| Compound | Theory | Result |
|---|---|---|
| Si-site Ga at the junction of amorphous Ti0.50(Si,Ge)0.50 with Si0.5Ge0.5 (sample no. 4, layer 4, site no. 1, local environment: 1 Ge, 3 Si) | r2SCAN | volume added by the dopant 0.0889 Å³; energy left once the dopant is taken out 0.00088 eV; volume change left once the dopant is taken out, in size 0.57 Å³ |
| oxygen on Mo(110), after 5 L of O2 at 300 K | kinetic Monte Carlo on BEEF-vdW (VASP) | oxygen coverage 0.65 ML |
| germanium migrating along the O-Si(IV)-O linkage in glassy SiO2 at a strain of +1.5% (model E, around site 25, Si-O-Si angles of 120° and 124°) | HSE06 | energy change in the hop 0.430 eV |
| Σ27(115) copper grain boundary with oxygen occupying interstice 1 | r2SCAN | segregation energy per defect -0.91 eV; boundary energy -0.0800 J/m²; excess volume 0.574 Å |
| a Σ5(210) grain boundary in Cu with C in hole 2 | LDA (SIESTA, on a learned potential's structure, basis: double-ζ polarised, mesh ang: 28, transmission mesh ang: 130) | specific resistance 0.936 fΩ m² |
| Ga for Si in plane 2 (site 3, with 1 Ti and 4 Si as neighbours) at a contact of amorphous Ti0.50Si0.50 on Si, sample 7 | HSE06+SOC | segregation energy from the bulk -1.40 eV; shift of the electron barrier 0.240 eV |
| C for Si in the film (site 10, with 6 Ti and 1 Si as neighbours) at a contact of amorphous Ti0.50Si0.50 on Si, sample 17 | r2SCAN | volume added by the dopant -10.0 Å³; energy left once the dopant is taken out 0.0012 eV; volume change left once the dopant is taken out, in size 0.23 Å³ |
| O adsorbed on monolayer Pt on Pd(111) under +7% strain | r2SCAN (our DFT code, four layers) | O adsorption energy from 1/2 to 1 ML -0.3 eV |
| Sb-doped a-Ti0.33(Si,Ge)0.67/Si0.5Ge0.5 junction (dopant in place of Ge at film site 1, adjacent to 1 Ti and 4 Ge, sample 2) | r2SCAN (VASP, unrelaxed, k points: 4, spin orbit: False) | segregation energy from the bulk -1.24 eV; shift of the electron barrier -0.188 eV |
| insertion reaction of Al(OH) with the H3Si-F bond | MP2 (Psi4, basis: jun-cc-pV(Q+d)Z) | binding energy of the complex 8.41 kJ/mol |
| Σ27(115) grain boundary in Cu with a vacancy at the tight site in a 2-fold supercell | r2SCAN | excess volume 0.314 Å; specific resistance 0.123 fΩ m² |
| a Σ3(111) grain boundary in Co with N for its tight atom, in a 4-fold cell | r2SCAN (our DFT code) | segregation energy per defect 0.73 eV; boundary energy 0.72 J/m² |
| Ru (20-21) GB + 2 C (interstitial, sites 1 and 2) | r2SCAN (our DFT code, on a learned potential's structure, cutoff ev: 520, mesh ang: 32, transmission mesh ang: 160) | specific resistance 0.855 fΩ m² |
| O adsorbed on monolayer Ru on Au(111) under -3% strain | the mean of r2SCAN and BEEF-vdW | O adsorption energy at 1/4 ML -3.70 eV; energy of swapping the top two layers under oxygen 1.1 eV/atom |
| insertion reaction of CF2 with the H3Si-F bond | CCSD(T) (Psi4, basis: cc-pV(T+d)Z) | insertion barrier 81.97 kJ/mol |
| Σ3 (112) twin boundary in molybdenum with sulfur replacing the host atom at the spacious site | LDA (Quantum ESPRESSO, on a learned potential's structure, mesh ang: 31) | segregation energy per defect -0.94 eV; boundary energy -0.61 J/m² |
| molecule with the structural formula H2FSi-OCH3 | ωB97M-V (PySCF, basis: jul-cc-pV(5+d)Z) | reaction energy with an F atom -1.729 eV |
| Σ13(134) Ir grain boundary co-doped with C in interstitial position 3, F on the open Ir site and N on the tight Ir site | r2SCAN (our DFT code, on a learned potential's structure, grain ang: 13, mesh ang: 32, relaxed ang: 9) | segregation energy per defect -1.40 eV; boundary energy 0.11 J/m² |
| oxygen on Ru_ML/Tc(0001) | the mean of r2SCAN and BEEF-vdW | O adsorption energy at 1/4 ML -3.03 eV; change in work function at 1/4 ML 0.56 eV; energy of swapping the top two layers under oxygen -0.28 eV/atom |
| a Σ13(510) grain boundary in Cu with its roomy atom taken out and S for its tight atom | LDA (CP2K, on a learned potential's structure) | specific resistance 0.479 fΩ m² |
| As for Si in plane 2 (site 1, with 4 Si as neighbours) at a contact of amorphous Ni0.50Si0.50 on Si, sample 3 | r2SCAN (VASP, relaxed) | segregation energy from the bulk -0.91 eV; shift of the electron barrier -0.547 eV; volume added by the dopant 2.15 Å³ |
| oxygen on Rh(111), after 1000 L of O2 at 250 K | the mean of r2SCAN and BEEF-vdW | adsorption energy of the last O atoms -1.39 eV; mean O adsorption energy -1.69 eV |
| oxygen on a monolayer of Tc on Pt(111) at -3% strain | r2SCAN (our DFT code, four layers) | O adsorption energy at 1/4 ML -3.67 eV; upright O vibration at 1/4 ML 513 cm⁻¹ |
| a Σ13(134) grain boundary in Rh with O in hole 2 | r2SCAN (our DFT code, on a learned potential's structure, mesh ang: 32) | segregation energy per defect -1.23 eV |
| Σ19(116) CSL boundary in W with Cl solute in interstitial void 1 | r2SCAN (CP2K, on a learned potential's structure, mesh ang: 28, transmission mesh ang: 130) | specific resistance 1.679 fΩ m² |
| oxygen on a monolayer of Pt on Ru(0001), after 1000 L of O2 at 250 K | kinetic Monte Carlo on r2SCAN (VASP) | oxygen coverage 0.00 ML |
| Sb_Si at the a-Mo0.33Si0.67/Si contact (plane 4, site 1, 4 Si neighbours, sample 2) | r2SCAN | volume added by the dopant 8.89 Å³; energy left once the dopant is taken out 0.022 eV; volume change left once the dopant is taken out, in size 0.90 Å³ |
| Si-site B at the junction of amorphous Ni0.50Si0.50 with Si (sample no. 4, layer 1, site no. 3, local environment: 2 Ni, 3 Si) | r2SCAN | volume added by the dopant -10.3 Å³; energy left once the dopant is taken out 0.00063 eV; volume change left once the dopant is taken out, in size 0.34 Å³ |
| B_Si at the a-Ti0.50Si0.50/Si contact (plane 4, site 2, 4 Si neighbours, sample 10) | r2SCAN (VASP, relaxed, cells: 4, k points: 1) | segregation energy from the bulk -0.56 eV; shift of the electron barrier 0.849 eV; volume added by the dopant -10.8 Å³ |
| H3Si-GeH3 bond activation by insertion of AlBr | CCSD(T) at the basis limit | insertion barrier 108.71 kJ/mol; reaction energy -76.79 kJ/mol |
| Sb jump along Si(0)-Si(2+)-O in model B of the SiO2/Si(001) interface (entry 62, with Si-Si distance 2.35 Å and Si-O-Si angle 160°) | HSE06 | formation energy relative to the atom in crystalline Si 3.31 eV |
| O* on strained Ru(0001) (ε = -2.5%) | the mean of r2SCAN and BEEF-vdW | O adsorption energy at 1/4 ML -2.70 eV; O adsorption energy from 1/4 to 1/2 ML -2.16 eV; O adsorption energy from 1/2 to 1 ML -1.46 eV; change in work function at 1/4 ML 0.26 eV; energy of swapping the top two layers under oxygen 0.00 eV/atom |